Computed values

| Crystal | Space group | System | Method | Remark | Result |
|---|---|---|---|---|---|
| monoclinic MgAgF4 | No. 14 | neutral vacancy on the Ag sublattice, cell size N_atoms = 24 | PBEsol | doubtful: the average over energy may be far from the value at the Fermi level itself, and can even change the other way | density of states within about 0.4 eV of the Fermi level 0.328 states/eV per atom |
| tetragonal Au3Cu2 | No. 139 | (110) slab, thickness t = 4.0 Å | HSE06 | doubtful | density of states within about 0.2 eV of the Fermi level 0.240 states/eV per atom |
| LaNiGe | P63/mmc | (11-20) surface, 8.2 Å film | LDA | doubtful: it includes the strain energy of another functional's geometry | surface energy 1.50 J/m2 |
| AuInSb | P3m1 | (11-20) surface, 12.2 Å film | PET-OMAD-S (machine-learned potential) | - | surface energy 0.55 J/m2 |
| orthorhombic Ti3SiO | No. 63 | (110) slab, thickness t = 6.0 Å | r2SCAN | - | density of states within about 0.2 eV of the Fermi level 0.848 states/eV per atom |
| trigonal Sc9Al3O2 | No. 164 | - | MACE-MPA-0 (machine-learned potential) | - | shear modulus (Hill average) 49.12 GPa; Young's modulus (Hill average) 121.1 GPa; elastic constant C11 150.8 GPa; elastic constant C12 41.45 GPa; elastic constant C13 33.50 GPa; elastic constant C33 160.8 GPa |
| hexagonal TiIr3 | No. 194 | (0001) slab, thickness t = 8.8 Å | PET-MAD-S 1.6 (machine-learned potential) | - | surface energy 2.81 J/m2 |
| trigonal AcCoOsO6 | No. 149 | neutral vacancy on the O sublattice, cell size N_atoms = 27 | r2SCAN+rVV10 | doubtful: the run may have ended in a false, metastable or unconverged electronic or spin state | spin polarisation near the Fermi level 67.71 %; net spin moment of the cell 7.998 μB |
| tetragonal TiAu2Cu | No. 123 | Pt incorporated on the Au sublattice, 1 of 16 replaced | BEEF-vdW | doubtful: it includes the strain energy of another functional's geometry | substitution energy -0.83 eV |
| trigonal MoCu2Al6 | No. 164 | Fe incorporated on the Mo sublattice, 1 of 4 replaced | PBEsol | - | density of states within about 0.4 eV of the Fermi level 0.461 states/eV per atom; spin polarisation near the Fermi level -11.37 %; net spin moment of the cell 1.813 μB; largest spin moment on one atom 1.536 μB |
| tetragonal Hf3FeRh2 | No. 123 | Ag incorporated on the Rh sublattice, 1 of 8 replaced | r2SCAN | - | density of states within about 0.4 eV of the Fermi level 0.665 states/eV per atom; spin polarisation near the Fermi level 10.37 %; largest spin moment on one atom 1.714 μB |
| Ba5SrTiO8 | Immm | - | r2SCAN | doubtful: the cell and its end members may not have kept one structure | energy of mixing from Sr6TiO8 and Ba6TiO8 in the Fm-3m structure 11.59 meV/atom |
| VCdI4 | - | neutral vacancy on the vanadium sublattice in a sheet, cell size N_atoms = 36 | HSEsol | - | electron affinity 5.13 eV |
| monoclinic Ni6Ag2SnPb11 | No. 6 | - | HISS | - | volume 21.9 Å³/atom |
| trigonal RbAg3Se2 | No. 164 | neutral native Ag interstitial, relative to the pure elements, supercell of 36 atoms | PET-OMat-S (machine-learned potential) | - | formation energy 0.71 eV |
| trigonal RaCoO6At | No. 149 | neutral Cu interstitial defect, cell size N_atoms = 27 | HSE06 | - | computed widest gap near the Fermi level 1.436 eV; computed gap between filled and empty levels 0.080 eV; net spin moment of the cell 1 μB; largest spin moment on one atom 0.075 μB |
| rhombohedral Ca4Zr3TaN8 | No. 166 | As incorporated on the N sublattice (next to 3 Ca and 3 Zr), 1 of 16 replaced | r2SCAN | - | lattice constant a 6.623 Å; lattice constant c 17.05 Å; mean distance from the doped site to its 6 nearest neighbours 2.554 Å; change in volume per atom 4.565 % |
| tetragonal ordered Sr0.5Ca0.5O | No. 123 | (110) slab, thickness t = 17.4 Å | HSE06 | - | computed band gap 3.67 eV |
| Pt3Zn2 | P4/mmm | - | LDA | - | density of states within about 0.2 eV of the Fermi level 0.466 states/eV per atom |
| orthorhombic MgCd2O3 | No. 36 | Ag incorporated on the Cd sublattice, 1 of 12 replaced | HSE06 | doubtful: it includes the strain energy of another functional's geometry | substitution energy 3.35 eV |
| hexagonal Sc3ZnAl3Ge2 | No. 189 | - | r2SCAN | - | formation energy -0.63 eV/atom |
| MgZnVO4 | Imma | - | MACE-MPA-0 (machine-learned potential) | - | elastic Debye temperature 541.6 K |
| monoclinic Zn2ZrSn3O10 | No. 8 | - | G0W0+BSE | - | refractive index at 589 nm with excitons 1.976 |
| orthorhombic Ti3Pt2NiSi3 | No. 44 | neutral vacancy on the Pt sublattice, relative to the pure elements, supercell of 36 atoms | PBEsol | - | formation energy 3.21 eV |
| orthorhombic MnFe5Sn2 | No. 38 | - | PBEsol | - | net magnetic moment 1.61 μB/atom |
| tetragonal EuTa2O6 | No. 123 | neutral vacancy on the O sublattice (6-fold site), cell size N_atoms = 36 | PBEsol | - | density of states within about 0.4 eV of the Fermi level 0.843 states/eV per atom; spin polarisation near the Fermi level 77.77 %; net spin moment of the cell 26.57 μB; largest spin moment on one atom 6.631 μB |
| triclinic LaY5SbAs5 | No. 1 | - | MS-PBEl | doubtful: it includes the strain energy of another functional's geometry | energy of mixing from LaY5Sb6 and LaY5As6 in the C2/m structure 15.05 meV/atom |
| BaAu3Ge | - | (100) film, about 12 Å thick (on the ordered crystal's own axes), with Ag for the outermost Au | r2SCAN | - | density of states within about 0.2 eV of the Fermi level 0.468 states/eV per atom |
| trigonal FrAg3S2 | No. 164 | P incorporated on the S sublattice, 1 of 12 replaced | r2SCAN+D3(BJ)-ATM | - | computed widest gap near the Fermi level 2.051 eV; computed gap between filled and empty levels 0.000 eV |
| tetragonal Mg2Pt | No. 140 | (101) slab, thickness t = 14.7 Å | rMS-RPBEl | doubtful: it includes the strain energy of another functional's geometry | surface energy 1.21 J/m2 |
| monoclinic ZrSnGeSiO8 | No. 6 | - | MS1 | - | hole mass (harmonic mean over directions) 1.591 m_e |
| monoclinic ordered GaSe0.75S0.25 | No. 8 | two-dimensional structure, number of layers: 1 | r2SCAN+D4 | doubtful | ionization energy 6.18 eV |